Computed values

According to DFT-HSE06, Al2AsSb (space group P3m1) (-3.6% biaxial strain in the (10-10) plane, other dimensions held) has a calculated min. direct gap of 0.880 eV.
At the HSEsol level, LaAu2Sn2 (space group I4/mmm) (on the lattice of LaAu2Ge2) (remark: without LO-TO splitting) shows a maximum zone-center phonon frequency (no LO-TO splitting) of 287 1/cm.
According to DFT-r2SCAN, rhombohedral RbInO2 (space group No. 166) (-1.5% [0001] uniaxial strain) has a V/N of 15.4 Å³/atom.
At the DFT-HSE06 level, cubic Ag2Sb (space group No. 225) shows a bulk modulus B_0 of 63 GPa.
According to rSCAN, TiNb2Cr (space group P4/mmm) (on the lattice of TiV2Cr) has a calculated E_gap of 0.00 eV.
At the DFT-PBEsol level, Zr2AgCu (space group P4/mmm) shows a density of states within about 0.2 eV of the Fermi energy of 0.936 states/eV per atom, an average Fermi velocity of 4.408 10⁵ m/s, a VRH shear modulus G of 43.24 GPa, a polycrystalline Young's modulus (Hill) of 115.7 GPa, an elastic modulus C11 of 156.6 GPa and an elastic modulus C12 of 86.81 GPa.
At the PET-MAD-S 1.6 (machine-learned potential) level, orthorhombic Ti6Cd2Cu (space group No. 69) (+2.25% [010] uniaxial strain, lateral dimensions fixed) shows a minimum optical phonon frequency ω_min at the Γ point (imaginary modes negative) of 69.67 1/cm.
According to DFT-HSE06, orthorhombic RuIrGeSi (space group No. 65) has a calculated E_gap of 0.00 eV.
At the DFT-r2SCAN level, trigonal FrAu3S2 (space group No. 164) (remark: without LO-TO splitting) shows a maximum zone-center phonon frequency (no LO-TO splitting) of 328 1/cm.
At the LDA (VWN) level, ScInN2 (space group P4/nmm) shows a m_e* of 0.30 m₀.
At the HSE12s level, tetragonal SiS2 (space group I-42d) (+2.25% uniaxial strain along [110]) shows a calculated min. direct gap of 4.478 eV.
According to DFT (LDA), h-TiAl2 has a density of states within about 0.2 eV of the Fermi energy of 0.438 states/eV per atom.